Simulation summary

amorphous mixed oxide of indium, gallium and zinc in the atomic proportions 10:1:1, O atom (bonded to 2 In, 1 Ga and 1 Zn; to 2 In and 1 Ga without the defect; 2.51 Å from the defect) at an O vacancy holding two H (charge +2; as one H on metal and a hydroxyl; the missing O was bonded to 2 In, 1 Ga and 1 Zn; nearest metals In at 2.1 Å, Zn at 2.2 Å, In at 2.2 Å, Ga at 2.4 Å and Ga at 3.7 Å) by LAK on r²SCAN geometries (remark: such values missed their lab check; a learned potential made the glass) => NQCC C_Q for ¹⁷O -2.91 MHz
low-density amorphous structure of InGaZnO4 at 4.75 grams per cubic centimetre, O atom (bonded to 1 Ga and 2 Zn; 3.75 Å from the defect) at interstitial H (charge +1; as a hydroxyl; nearest metals Zn at 2.4 Å, In at 2.5 Å, Zn at 2.8 Å, Zn at 2.9 Å and Ga at 3.2 Å) by r2SCAN meta-GGA (remark: such values missed their lab check; a learned potential made the glass; includes a lasting rearrangement of the glass) => NQCC C_Q for ¹⁷O 4.69 MHz, asymmetry ηQ of the quadrupole coupling tensor 0.56
amorphous mixed oxide of indium, gallium and zinc in the atomic proportions 1:3:2, O atom (bonded to 1 In, 1 Ga and 1 Zn; 2.88 Å from the defect) at an O vacancy holding two H (charge 0; as two H on metals; the missing O was bonded to 2 In, 1 Ga and 1 Zn; nearest metals In at 1.6 Å, Ga at 1.8 Å, Zn at 2.7 Å, In at 3.3 Å and Ga at 3.8 Å) by r2SCAN meta-GGA (remark: such values missed their lab check; a learned potential made the glass; the structure isn't a minimum in HSE06; includes a lasting rearrangement of the glass) => NQCC C_Q for ¹⁷O 4.62 MHz, asymmetry ηQ of the quadrupole coupling tensor 0.38
amorphous In-Ga-Zn oxide (In:Ga:Zn = 4:2:3), O atom (bonded to 1 In, 1 Ga and 1 Zn at 1.81 to 2.09 Å), defect-free, quenched sample 3 by LAK on r²SCAN geometries (remark: such values missed their lab check; a learned potential made the glass; the sign means little, as η is near 1) => NQCC C_Q for ¹⁷O 4.57 MHz
amorphous In-Ga-Zn oxide (In:Ga:Zn = 1:1:2), O atom (bonded to 1 In and 2 Zn; 2.67 Å from the defect) at an O vacancy holding two H (charge +2; as one H on metal and a hydroxyl; the missing O was bonded to 2 In and 2 Zn; nearest metals In at 2.0 Å, Zn at 2.5 Å, In at 2.8 Å, Zn at 3.1 Å and Zn at 3.5 Å) by r2SCAN meta-GGA (remark: such values missed their lab check; a learned potential made the glass) => NQCC C_Q for ¹⁷O 5.01 MHz, asymmetry ηQ of the quadrupole coupling tensor 0.21
amorphous indium-zinc oxide (1:1 In:Zn), O atom (neighbours Zn at 1.93 Å (which has 4 O), Zn at 1.99 Å (4 O), Zn at 2.06 Å (4 O), In at 2.15 Å (6 O); 2.69 Å from the defect) at interstitial H (charge -1; as H on metal; nearest metals Zn at 1.7 Å, Zn at 1.8 Å, In at 2.8 Å, Zn at 2.9 Å and Zn at 3.1 Å) by LAK on r²SCAN geometries (remark: such values missed their lab check; a learned potential made the glass; usually not the lowest form at this charge) => NQCC C_Q for ¹⁷O -2.70 MHz, asymmetry ηQ of the quadrupole coupling tensor 0.52
amorphous mixed oxide of indium, gallium and zinc in the atomic proportions 2:1:1, O atom (bonded to 1 In, 1 Ga and 1 Zn; 3.93 Å from the defect) at an O vacancy (charge +2; the missing O was bonded to 1 In, 2 Ga and 1 Zn; nearest metals Ga at 2.1 Å, Ga at 2.2 Å, In at 2.7 Å, Ga at 3.0 Å and Zn at 3.1 Å) by LAK on r²SCAN geometries (remark: such values missed their lab check; a learned potential made the glass; includes a lasting rearrangement of the glass) => NQCC C_Q for ¹⁷O 4.32 MHz
amorphous In-Ga-Zn oxide (In:Ga:Zn = 1:4:1), O atom (bonded to 2 In and 1 Ga; 2.66 Å from the defect) at an O vacancy (charge +2; the missing O was bonded to 1 In and 2 Ga; nearest metals In at 2.2 Å, Ga at 2.7 Å, Ga at 2.8 Å, In at 3.3 Å and Ga at 3.5 Å) by LAK on r²SCAN geometries (remark: such values missed their lab check; a learned potential made the glass) => NQCC C_Q for ¹⁷O 3.82 MHz
amorphous In-Ga-Zn oxide (In:Ga:Zn = 3:1:2), O atom (bonded to 3 In and 1 Zn; 3.60 Å from the defect) at an O vacancy (charge 0; the missing O was bonded to 2 In and 1 Ga; nearest metals In at 1.7 Å, In at 1.9 Å, Ga at 2.3 Å, In at 3.3 Å and In at 3.7 Å) by r2SCAN meta-GGA (remark: such values missed their lab check; a learned potential made the glass; it may ionize in a larger cell) => NQCC C_Q for ¹⁷O 3.62 MHz, asymmetry ηQ of the quadrupole coupling tensor 0.44
amorphous indium-gallium oxide (1:1 In:Ga), O atom (bonded to 3 In; 3.31 Å from the defect) at interstitial H (charge +1; as a hydroxyl; nearest metals Ga at 2.4 Å, In at 2.7 Å, Ga at 2.8 Å, In at 2.9 Å and In at 3.1 Å) by HSE06 on r²SCAN geometries (remark: such values missed their lab check; a learned potential made the glass; includes a lasting rearrangement of the glass) => NQCC C_Q for ¹⁷O 4.14 MHz
amorphous indium-zinc oxide (1:3 In:Zn), O atom (bonded to 1 In and 3 Zn; 3.13 Å from the defect) at an O vacancy (charge 0; the missing O was bonded to 2 In and 2 Zn; nearest metals Zn at 1.6 Å, Zn at 1.8 Å, In at 1.9 Å, In at 2.8 Å and Zn at 2.9 Å) by HSE06 on r²SCAN geometries (remark: such values missed their lab check; a learned potential made the glass) => NQCC C_Q for ¹⁷O 3.63 MHz
amorphous mixed oxide of indium, gallium and zinc in the atomic proportions 2:1:3, O atom (bonded to 2 In and 1 Ga; 3.90 Å from the defect) at interstitial H (charge -1; as a hydroxyl; nearest metals Zn at 2.3 Å, Zn at 2.4 Å, Zn at 2.5 Å, In at 2.5 Å and Zn at 2.7 Å) by r2SCAN meta-GGA (remark: such values missed their lab check; a learned potential made the glass; it may ionize in a larger cell; metals trap two of the electrons, and in HSE06 such forms are almost never as stable as charge +1; includes a lasting rearrangement of the glass) => NQCC C_Q for ¹⁷O 5.10 MHz, asymmetry ηQ of the quadrupole coupling tensor 0.44